r²SCAN run on a-InGaZnO₄ obtained at a quenching rate of 270 K ps⁻¹, O atom (neighbours Ga at 1.99 Å (which has 5 O), In at 2.07 Å (5 O), In at 2.07 Å (4 O); 3.12 Å from the defect) at an O vacancy holding one H (charge +1; as H on metal; the missing O was bonded to 2 In, 1 Ga and 1 Zn; nearest metals In at 2.0 Å, Zn at 2.2 Å, In at 2.8 Å, Ga at 3.3 Å and Ga at 3.5 Å) (remark: such values missed their lab check; a learned potential made the glass; includes a lasting rearrangement of the glass) finished: quadrupole coupling C_Q of ¹⁷O = 5.39 MHz, field-gradient asymmetry η = 0.41